Crystal; Symmetry; Case; Theory; Remark; Result
TiFeSiO5; C2/c; -; r2SCAN+U; -; enthalpy of formation -2.77 eV/atom
CrTl3F6; Fm-3m; -; r2SCAN+U; -; enthalpy of formation -2.40 eV/atom
SnBa2OS3; Ama2; -; r2SCAN+rVV10; -; cell volume per atom 26.8 A^3/atom
Mg2FeRuO6; R3; transition: Curie; r2SCAN+U fit to orders, Monte Carlo; -; TC (energy-mapping method) 437 K
CaLaNiO4; I4mm; -; r2SCAN+U; the magnetic order is undecided; net magnetic moment μ 0.14 μB per atom
CdSbO2Cl; P2_1/c; -; r²SCAN; -; cell volume per atom 18.5 A^3/atom
AlTaCo2; Fm-3m; -; GGA-PBE; -; "D_calc 10.24 g/cc; energy relative to competing phases -49 meV/atom; energy of cohesion 5.88 eV/atom; density of states at the Fermi level 0.23 per eV per atom"
CuBiSrS3; P4/nmm; -; r²SCAN; -; cell volume per atom 23.0 A^3/atom